r2SCAN on r2SCAN+rVV10 geometries gives a free-standing (111) film of 5 cation layers cut from polar orthorhombic (Pca21) ZrO2 (polar axis c, at -1.5% biaxial strain, bare) (remark: not checked against measurements; it may have no barrier to the lower form; only metastable) a vacuum level at the polarization's positive face minus that at its negative face of -1.96 eV. HSE06 on r2SCAN+rVV10 geometries predicts that a free-standing (001) film of 6 cation layers cut from polar orthorhombic (Pca21) HfO2 (polar axis c, 1×2 cell, with 1 × (F⁻ added on the positive face and O replaced by F on the negative face) per 52 Å² cell) (remark: not checked against measurements) has a vacuum level at the polarization's positive face minus that at its negative face of 0.51 eV. r2SCAN+rVV10 gives a substrate-free Hf0.5Zr0.5O2 film with a thickness of 5 cation layers, cut parallel to the (111) plane of the polar Pca21 crystal (polar axis c, Hf and Zr in alternate planes, with 2 × (OH⁻ added on the positive face and H⁺ added on the negative face) per 45 Å² cell) (remark: not checked against measurements; sensitive to the arrangement of H) a vacuum level at the polarization's positive face minus that at its negative face of 0.05 eV.